Calculated properties

gaseous NiCl2(AsH3), name: (arsine)dichloronickel | ωB97M-V//ωB97X-D3(BJ) (remark: spin-contaminated) | energy change of the cation on relaxation from the neutral geometry -0.58 eV
amorphous SiO₂ with a surface OH density of 4.1 nm⁻², surface O atom (bonded to Si, and to In of the adsorbate; 0.5 Å below the adsorbate-free surface's top heavy atom; one of 2 alike) beside the adsorbed product of the step O-H* + (O)2InMe* → (O)3In* + CH4 (earlier: InMe3 binds at O-H and loses Me as CH4, then the grafted group loses Me as CH4 to another O-H), coverage 0.69 per nm² | r2SCAN ΔSCF on r2SCAN+rVV10 geometries (remark: its lab check passed, but had no case like this; one small patch, and a learned potential made the glass; the surface is metastable, as it has a lower form; the product may have lower forms) | O 1s binding energy (referenced to the vacuum level of the adsorbate-free surface, calibrated to one measured line) 537.26 eV | E_B(O 1s) − E_B(substrate O 1s) -0.94 eV | initial-state component of the O 1s binding energy shift with respect to the substrate line -0.38 eV | screening component of the substrate-referenced oxygen 1s binding-energy shift -0.56 eV
gaseous i-C3F7OCH3, name: heptafluoroisopropyl methyl ether | ωB97X-D3(BJ) | zero point energy (ZPE) 2.265 eV
C_Si substitutional defect at the coincidence-site interface of tetragonal-phase WSi₂(110) and Ti-terminated TiN(111), one solute atom per 0.71 nm², matched at 4:9 surface cells, rotated by 0.2°, TiN strained by 1.2% and 0.4% | DFT (r2SCAN) (remark: not checked against measurements; an idealized interface, with no sites tried inside the TiN; the conductor would break within itself first) | energy of segregation to the TiN free surface created by fracture, from a substitutional site in bulk WSi₂ (negative if exothermic) -2.56 eV
monoclinic HfO₂(1̄11) bearing 2.3 terminal and 2.3 bridging OH groups per nm², after uptake of 3.1 HCl per nm², removal of one surface atom as HfCl4(g), 1.31 nm² cell | rev-vdW-DF2//r2SCAN+rVV10 (remark: not checked against measurements; a rebuilt layer, which a real surface needn't reach; an upper bound) | energy required for removal at the least strongly held site found, any ligands being taken from the surface 8.08 eV
Me-amd adsorbed on Si-terminated NiSi2(111), Me-amd: N,N'-dimethylacetamidinate | rev-vdW-DF2 | adsorbate net charge from Bader charge analysis -0.84 e | adsorption-induced work function change at a coverage of one adsorbate per 1.15 nm² -1.42 eV | highest harmonic vibrational frequency of the adsorbate 3070 1/cm
gaseous Hf(SH), name: (sulfanyl)hafnium | binary-encounter-Bethe (BEB) theory on Hartree-Fock orbitals with an ωB97M-V threshold (remark: not checked against measurements; its ionization threshold is unsure; Hartree-Fock's electronic state may differ from DFT's) | Maxwellian electron-impact ionization rate coefficient at T_e = 2 eV 1.7e-15 m³/s | Maxwellian electron-impact ionization rate coefficient at T_e = 3 eV 7.9e-15 m³/s | Maxwellian electron-impact ionization rate coefficient at T_e = 5 eV 3.2e-14 m³/s | Maxwellian electron-impact ionization rate coefficient at T_e = 10 eV 1.1e-13 m³/s
gaseous WO(OH), name: hydroxooxotungsten | ωB97M-V//ωB97X-D3(BJ) | ground-state multiplicity 4
CH₃C(CH)CH₃* dissociation to CH₃C(CH)CH₂* + H* at the (111) surface of copper | RPBE//rev-vdW-DF2 | intrinsic activation energy of the surface step, from the adsorbed reactant 1.36 eV
two-atom system of uncharged Sc and Ba in free space, lowest electronic state found, spin-unrestricted | scalar-relativistic CCSD(T) (remark: unlike r2SCAN's) | number of spin-up minus spin-down electrons with the atoms 0.4 Å apart 3 | number of spin-up minus spin-down electrons with the atoms 0.45 Å apart 1
bare Mo(110), reaction MoCl5 → MoCl4* + Cl* at a full inhibitor layer of ethanethiol (bound by EtSH → C2H5S* + ½ H2; 5.9 per nm²), 1.54 nm² cell | rev-vdW-DF2//r2SCAN+rVV10 (remark: not checked against measurements; the inhibitors move aside, over an unknown barrier; the top may be a constrained point on the way into the layer) | saddle-point energy relative to the isolated reactants -0.54 eV
reaction HSCH₂CH₂SH(g) → HSCHCH₂SH(g) + H(g), parent molecule: 1,2-ethanedithiol | ωB97M-V//ωB97X-D3(BJ) (remark: not checked against measurements) | bond dissociation energy (BDE) at 0 K 3.93 eV